DFT results

* 1L-HfSe2 contacted by RuAl(110): r2SCAN+rVV10 with HSE06 band edges (remark: this method failed a lab check: a barrier's change between two contacts, against spectra) φ_Bn 0.29 eV, φ_Bp 0.846 eV
* hexagonal NbN(10-11)/hexagonal MoS2(0001) contact: r2SCAN+rVV10 with HSE06 band edges (remark: this method failed a lab check: a barrier's change between two metals on one substrate) φ_Bn 0.57 eV, φ_Bp 0.88 eV
* Rh3Se8 on Ge(111): r2SCAN with HSE06 band edges (remark: this method failed its lab check) φ_Bn 0.27 eV, φ_Bp 0.38 eV
* ZrNi2Ga on β-Ga2O3(100): r2SCAN with HSE06 band edges (remark: this method failed its lab check) φ_Bn 0.11 eV, φ_Bp 4.07 eV
* H-terminated diamond(111) contacted by Ti2AlN: r2SCAN with HSE06 band edges (remark: this method failed its lab check) φ_Bn 4.56 eV, φ_Bp 0.73 eV
* MgY on GaN(10-10): r2SCAN with HSE06 band edges (remark: this method failed its lab check) φ_Bn 1.09 eV, φ_Bp 2.06 eV
* 1L-Sb2Te3 contacted by TaC(100): r2SCAN+rVV10 with HSE06 band edges (remark: this method failed a lab check: a barrier's change between two contacts, against spectra) φ_Bn -0.362 eV, φ_Bp 1.096 eV
* AlTi4N3(0001)/triclinic HfZrO4(001) [baddeleyite (001)] contact: r2SCAN+rVV10 with HSE06 band edges (remark: this method failed a lab check: a barrier's change between two metals on one substrate) φ_Bn 1.08 eV, φ_Bp 4.29 eV
* Cu(001)/rock salt-structured LiCl(110) interface: r2SCAN+rVV10 with HSE06 band edges φ_Bn 3.59 eV
* GaN channel with a B0.7Al0.3O1.5 dielectric: r2SCAN with hybrid band edges (remark: a learned potential made the glass; this method failed a lab check: barrier for electrons) conduction band offset (barrier for electrons) 4.235 eV
* Si(111) contacted by Ni2Si, with interfacial Zn: r2SCAN with HSE06 band edges (remark: this method failed its lab check) φ_Bn 0.66 eV, φ_Bp 0.46 eV
* Sc2Pt on 4H-SiC(000-1): r2SCAN with HSE06 band edges (remark: this method failed its lab check) φ_Bn 1.32 eV, φ_Bp 1.81 eV
* TaP(101)/ZnSnSb2(110) contact: r2SCAN+rVV10 with HSE06 band edges (remark: this method failed a lab check: a barrier's change between two metals on one substrate) φ_Bn 0.23 eV, φ_Bp 0.13 eV
* LuMg(100)/Cu2HgSiS4(010) contact: r2SCAN+rVV10 with HSE06 band edges (remark: this method failed a lab check: a barrier's change between two metals on one substrate) φ_Bn 0.35 eV, φ_Bp 1.29 eV
* Si(111) contacted by ZrSi, with interfacial Al: r2SCAN with HSE06 band edges (remark: this method failed its lab check) φ_Bn 0.70 eV, φ_Bp 0.42 eV
* TaS2(0001)/Sr3SiO5(101) contact: r2SCAN+rVV10 with HSE06 band edges (remark: this method failed a lab check: a barrier's change between two metals on one substrate) φ_Bn 3.92 eV, φ_Bp 1.70 eV